DFT results

We ran derived from HSE06, and from a hydrogen-like model (on r²SCAN's band mass), and from the study of a defect (r²SCAN, against HSE06's band edges) on Cl_S in Cd4SeS3 [No. 121] and found that its formation energy of the ionised donor at the conduction-band bottom is 0.65 eV.